We ran MS2 on rhombohedral ScGaB2O6 (space group R-3) (remark: doubtful) and found that its harmonic mean of the directional hole effective masses is 2.231 mₑ.
We ran r2SCAN on CuGaO2 (space group Pna21) (-2.4% uniaxial strain along [001], other dimensions held) and found that its mean distance to the closest neighbouring atom is 1.875 Å, its smallest first-neighbour distance of oxygen is 1.843 Å and its maximum distance from O to its first-shell neighbors is 2.166 Å.
We ran r2SCAN on orthorhombic CsTlCu2Cl4 (space group I222) (remark: doubtful) and found that its average electron effective mass is 1.12 mₑ.
When triclinic C12H10N2Te2 (space group P1) (pressure: 3 GPa) is calculated with r²SCAN+D3(BJ) (remark: without LO-TO splitting), the highest phonon wavenumber at q = 0 (without LO–TO splitting) is 3158 cm^-1.
When rhombohedral Ta2WB6 (space group R-3m) (+2% axial strain in the [11-20] direction) is calculated with r2SCAN, the mean density of states in a window of roughly ±0.2 eV centred on EF is 0.364 states/eV per atom, the strain energy is 5.364 meV atom⁻¹ and the axial stress under uniaxial loading (tensile positive) is 9.145 GPa.
When half-Heusler MgCuSb (+1.5% (001) biaxial strain) is calculated with LDA, the mean density of states in a window of roughly ±0.2 eV centred on EF is 0.154 states/eV per atom, the average Fermi velocity is 6.637 10⁵ m/s, the strain energy is 3.212 meV atom⁻¹ and the half-trace of the in-plane stress tensor (compression negative) is 1.738 GPa.
When rhombohedral Pt2Cu3Ga2 (space group R3m) (+3% axial strain in the [0001] direction) is calculated with r2SCAN, the unit-cell parameter a is 2.759 Å, the lattice parameter c is 44.59 Å, the mass density is 12.21 g/cm³, the mean distance to the closest neighbouring atom is 2.635 Å, the smallest first-neighbour distance of gallium is 2.604 Å and the maximum distance from Ga to its first-shell neighbors is 2.759 Å.
When rhombohedral SrAu3 (space group R-3m) is calculated with PBEsol, the minimum optical phonon frequency ω_min at the Γ point (imaginary modes negative) is 37.58 cm^-1.